gas-phase protolysis NbH3Cp2 + HI → NbH2Cp2I + H2 by ωB97X-D3(BJ) => Nb-H distance (reacting bond in the first reactant) 1.74 Å, Nb-H Mayer bond order (reacting bond in the first reactant) 0.85, Hirshfeld charge on the Nb in the first reactant 0.41 e, H-I distance (reacting bond in the second reactant) 1.61 Å, H-I Mayer bond order (reacting bond in the second reactant) 0.99